First-principles data

## orthorhombic Cr1 Ir2 Ru4 Ti1 [Cmmm]
r2SCAN results
remark: doubtful: the cells may be in different spin or electronic states, so their differences needn't come from the stated change
ΔH$_{mix}$ relative to TiCrIr$_6$ (P4/mmm) and TiCrRu$_6$ (P4/mmm): -22.47 meV/atom

## TiCrRu2Ir4 [P4/mmm]
revTPSS results
remark: doubtful: it includes the strain energy of another functional's geometry
ΔH$_{mix}$ relative to TiCrIr$_6$ (P4/mmm) and TiCrRu$_6$ (P4/mmm): -33.31 meV/atom